harmonic transition-state theory on r²SCAN+rVV10//rev-vdW-DF2 run on reaction Cu(P(CH3)3)(acac)* → Cu(CH3C(O)CHC(CH2)O)(P(CH3)3)* + H* on Al-terminated θ-CuAl2(001) precovered with 5.5 CH3 per nm², 1.83 nm² cell, acac: acetylacetonate (remark: the same calculation in rev-vdW-DF2 missed its lab check on clean surfaces' barriers; the surface itself rearranges; the layer rearranges into a higher form than its reference, and a lower one may exist; may be too fast, as any rise to the separated fragments isn't counted) finished: log10 of the reaction probability per collision from the gas (300 °C, if the layer doesn't block it) = 0.0
harmonic transition-state theory on r²SCAN+rVV10//rev-vdW-DF2 run on the reaction N2H4* → NH2NH* + H* on Mo(110) precovered with 2.3 acac per nm², 1.75 nm² cell, acac: acetylacetonate (remark: the same calculation in rev-vdW-DF2 missed its lab check on clean surfaces' barriers; the layer has a lower arrangement that the search missed; any barrier to entering the layer is left out) finished: log10 of the reaction probability per collision from the gas (300 °C, if the layer doesn't block it) = 0.0
harmonic transition-state theory on rev-vdW-DF2 run on the reaction Al(N(CH3)2)3* → Al(N(CH3)2)2* + N(CH3)2* on Al/Ni-terminated NiAl(110) precovered with 2.4 Me-amd per nm², 1.64 nm² cell, Me-amd: N,N'-dimethylacetamidinate (remark: this method missed its lab check on clean surfaces' barriers; the saddle has no imaginary mode on a rigid slab; any barrier to entering the layer is left out; may be too fast, as any rise to the separated fragments isn't counted) finished: log10 of the reaction probability per collision from the gas (300 °C, if the layer doesn't block it) = -4.6
harmonic transition-state theory on RPBE//rev-vdW-DF2 run on surface reaction SiH2I2(ads) → SiH2I(ads) + I(ads) on Co/Si-terminated CoSi(100) initially covered with CH2CHCH2 at 3.4 per nm², cell cross-section 1.17 nm^2 (remark: the barrier may be too high, as the path starts above the reactants' lowest state; the layer rearranges into a higher form than its reference, and a lower one may exist) finished: log10 of the reaction probability per collision from the gas (300 °C, if the layer doesn't block it) = -17.3
harmonic transition-state theory on r²SCAN+rVV10//rev-vdW-DF2 run on SiH3CH3(ads) → SiH2CH3(ads) + H(ads) on C54 TiSi2(111) (Si termination, CH3CH(CH3)O precoverage 4.4 nm⁻²), cell cross-section 1.36 nm^2 (remark: the same calculation in rev-vdW-DF2 missed its lab check on clean surfaces' barriers; the layer has a lower arrangement that the search missed; the saddle has no imaginary mode on a rigid slab; the surface itself rearranges; counts from the reactant's rearranged layer; the top may be too high, as its layer is in a higher form than the reactant's; the search may have missed a lower arrangement of the layer; may be too fast, as any rise to the separated fragments isn't counted; a reactant or product has no intact minimum) finished: log10 of the reaction probability per collision from the gas (300 °C, if the layer doesn't block it) = -13.8
harmonic transition-state theory on optB88-vdW//rev-vdW-DF2 run on *CH3CH(CH3)OH → *CH3C(CH3)OH + *H on Ru(0001) predosed with fluorine to 11.8 atoms nm⁻², cell cross-section 1.02 nm^2 (remark: the same calculation in rev-vdW-DF2 missed its lab check on clean surfaces' barriers; the barrier may be too high, as the path starts above the reactants' lowest state; the barrier may be too low, as DFT didn't follow the whole path; any barrier to entering the layer is left out; may be too fast, as any rise to the separated fragments isn't counted) finished: log10 of the reaction probability per collision from the gas (300 °C, if the layer doesn't block it) = -1.7
harmonic transition-state theory on r²SCAN+rVV10//rev-vdW-DF2 run on SiH3SiHSiH3–H bond-breaking step Si3H8* → SiH3SiHSiH3* + H* on Si-terminated CoSi2(111) with 3.6 CO nm⁻² preadsorbed, cell cross-section 1.12 nm^2 (remark: the same calculation in rev-vdW-DF2 missed its lab check on clean surfaces' barriers; any barrier to entering the layer is left out) finished: log10 of the reaction probability per collision from the gas (300 °C, if the layer doesn't block it) = -4.6
harmonic transition-state theory on RPBE//rev-vdW-DF2 run on TiF3–F bond-breaking step TiF4* → TiF3* + F* on Al-terminated Al3Ti(110) with 3.6 CH3CH(CH2)CH3 nm⁻² preadsorbed, cell cross-section 1.4 nm^2 (remark: the saddle has no imaginary mode on a rigid slab; the layer rearranges into a higher form than its reference, and a lower one may exist; may be too fast, as any rise to the separated fragments isn't counted) finished: log10 of the reaction probability per collision from the gas (300 °C, if the layer doesn't block it) = -15.9
harmonic transition-state theory on r²SCAN+rVV10//rev-vdW-DF2 run on scission of SiH3CH3* into CH3* and SiH3* on Si-terminated MoSi2 (112) in its tetragonal form, precovered with 16.9 F atoms per nm², cell cross-section 1.24 nm^2 (remark: the same calculation in rev-vdW-DF2 missed its lab check on clean surfaces' barriers; the layer has a lower arrangement that the search missed; the surface itself rearranges; the layer rearranges into a higher form than its reference, and a lower one may exist; may include a further rebuilding of the surface) finished: log10 of the reaction probability per collision from the gas (300 °C, if the layer doesn't block it) = -33.7
harmonic transition-state theory on rev-vdW-DF2 run on reaction Rh(EtCp)(cod)* → Rh(cod)* + (EtCp)* on Rh(211) precovered with 7.9 NH per nm², 1.78 nm² cell, cod: 1,5-cyclooctadiene (remark: this method missed its lab check on clean surfaces' barriers; any barrier to entering the layer is left out; only an estimate, as no saddle converged; may be too fast, as any rise to the separated fragments isn't counted) finished: log10 of the reaction probability per collision from the gas (300 °C, if the layer doesn't block it) = -7.2
harmonic transition-state theory on rev-vdW-DF2 run on the reaction Pt(CH2CHCH2)2* → Pt(CH2CHCH2)(CH2CHCH)* + H* on Si-terminated PtSi(011) (axes b < a < c) precovered with 5.7 I per nm², 1.58 nm² cell (remark: this method missed its lab check on clean surfaces' barriers; only an estimate, as no saddle converged; may be too fast, as any rise to the separated fragments isn't counted) finished: log10 of the reaction probability per collision from the gas (300 °C, if the layer doesn't block it) = -8.3
harmonic transition-state theory on RPBE//rev-vdW-DF2 run on reaction Ir(cod)(Cp)* → Ir(cod)* + (Cp)* on Ir(211) precovered with 7.7 NH per nm², 1.82 nm² cell, cod: 1,5-cyclooctadiene (remark: a lower path may have been missed; DFT didn't follow the whole path; may be too fast, as any rise to the separated fragments isn't counted) finished: log10 of the reaction probability per collision from the gas (300 °C, if the layer doesn't block it) = -35.7
harmonic transition-state theory on r²SCAN+rVV10//rev-vdW-DF2 run on SiH2Cl–H bond-breaking step SiH3Cl* → SiH2Cl* + H* on Si-terminated TaSi2(10-12) with 3.9 N(CH3)2 nm⁻² preadsorbed, cell cross-section 1.53 nm^2 (remark: the same calculation in rev-vdW-DF2 missed its lab check on clean surfaces' barriers; the saddle has no imaginary mode on a rigid slab; the layer rearranges into a higher form than its reference, and a lower one may exist; any barrier to entering the layer is left out) finished: log10 of the reaction probability per collision from the gas (300 °C, if the layer doesn't block it) = -2.7
harmonic transition-state theory on optB88-vdW//rev-vdW-DF2 run on reaction Si2H6* → 2 SiH3* on Ru/Si-terminated CsCl-type RuSi(110) precovered with 7.2 Cl per nm², cell cross-section 0.97 nm^2 (remark: the same calculation in rev-vdW-DF2 missed its lab check on clean surfaces' barriers; the surface itself rearranges; the layer rearranges into a higher form than its reference, and a lower one may exist; any barrier to entering the layer is left out) finished: log10 of the reaction probability per collision from the gas (300 °C, if the layer doesn't block it) = 0.0
harmonic transition-state theory on optB88-vdW//rev-vdW-DF2 run on reaction Si3H8* → SiH3SiH2* + SiH3* on Si-terminated NbSi2(10-12) precovered with 3.9 N(CH3)2 per nm², cell cross-section 1.53 nm^2 (remark: the same calculation in rev-vdW-DF2 missed its lab check on clean surfaces' barriers; the surface itself rearranges; the layer rearranges into a higher form than its reference, and a lower one may exist; any barrier to entering the layer is left out; only an estimate, as no saddle converged) finished: log10 of the reaction probability per collision from the gas (300 °C, if the layer doesn't block it) = -13.0
harmonic transition-state theory on r²SCAN+rVV10//rev-vdW-DF2 run on F loss from WO2F2* to give WO2F* and F* on the Si-terminated (112) facet of tetragonal-phase WSi2 already carrying 4.8 O adatoms per nm², cell cross-section 1.24 nm^2 (remark: the same calculation in rev-vdW-DF2 missed its lab check on clean surfaces' barriers; the barrier may be too high, as the path starts above the reactants' lowest state; the saddle has no imaginary mode on a rigid slab; the surface itself rearranges; any barrier to entering the layer is left out) finished: log10 of the reaction probability per collision from the gas (300 °C, if the layer doesn't block it) = 0.0